bare Ru(0001), surface Ru atom (bonded to 9 Ru, and to Hf of the adsorbate; 0.1 Å below the adsorbate-free surface's top heavy atom) beside intact adsorbed Hf(OEt)4, coverage 0.63 per nm² | PBEsol ΔSCF on r2SCAN+rVV10 geometries (remark: its lab check passed, but had no case like this) | Ru 3d5/2 core-level binding energy relative to EF (calibrated against one experimental peak): 279.50 eV | Ru 3d5/2 core-level shift with respect to the substrate line: -0.50 eV